DFT results

1. Ba2Bi2CuZnF14 (No. 15): r²SCAN+U distance to the convex hull 51 meV/atom, crystal density 5.93 g/cm3, formation energy E_f calculated with spin–orbit coupling (SOC) -2.903 eV per atom
2. hP16-WB3 (P63/mmc): DFT-r2SCAN CIELAB lightness L* 72, a* value 6, CIELAB b* 2, C* value in CIELAB color space 6
3. Pd2Te3 (No. 148): DFT-HSE06 calculated band gap 0.0 eV
4. C6H7BrClN (No. 2): r²SCAN+rVV10 E_form -0.2 eV per atom